First-principles data

According to PET-OMat-S (machine-learned potential), CaLiBi (P4/nmm) has a formation energy of -0.78 eV per atom.

At the HSE12s+SOC level, AgCa2CuLa2Pd2 (Cm) (at 1.5 GPa) shows a calculated band gap of 0.00 eV.

At the v2-sregTM level, Fe2PdPtTe8 (C2/m) shows a density of states within about 0.4 eV of the Fermi level of 0.531 states/eV per atom, a spin polarisation near the Fermi level of -28.65 % and a largest spin moment on one atom of 1.116 μB.

At the DFT-PBEsol level, HfSnZnN (Cmcm) (remark: doubtful: it includes the strain energy of another functional's geometry) shows a formation energy of -0.42 eV per atom.

At the DFT-r2SCAN level, InNaTe (Cmcm) shows a density of 4.596 g/cm³, a mean distance to the nearest neighbour of 2.985 Å, a lattice constant a of 4.226 Å, a lattice constant b of 17.78 Å, a lattice constant c of 5.104 Å and a mean distance from the Na site to its 8 nearest neighbours of 3.412 Å.

At the DFT-PBEsol level, Al2CoRu (P4/mmm) (lattice fixed to that of FeCoAl2) shows a density of states within about 0.2 eV of the Fermi level of 0.585 states/eV per atom, a mean Fermi velocity of 4.265 10⁵ m/s and a largest spin moment on one atom of 0.000 μB.

At the vdW-DF2 level, Ge6PtS2Se5 (C2/m) (remark: doubtful: it includes the strain energy of another functional's geometry) shows a formation energy of -0.11 eV per atom.

According to DFT-PBEsol, Al3Co3MoTa (Pmm2) has a density of states within about 0.2 eV of the Fermi level of 0.885 states/eV per atom, a spin polarisation near the Fermi level of -15.54 % and a largest spin moment on one atom of 0.997 μB.

At the DFT-HSE06 level, K2Li2HfS4 (C2/m) (+3.38% shear strain between [010] and [001]) (remark: doubtful) shows a hole mass (harmonic mean over directions) of 0.723 m_e.

According to DFT-PBEsol, VAg5 (P2/m) (at 6 GPa) has a volume of 15.8 Å³ per atom.

According to rev-vdW-DF2, AlCdRh4Sc2 (P4/mmm) has a density of states within about 0.2 eV of the Fermi level of 0.335 states/eV per atom.

At the DFT-HSE06 level, Gd2InPd6 (P-3m1) (uniaxially strained by +1.5% along [0001]) shows a calculated band gap of 0.00 eV.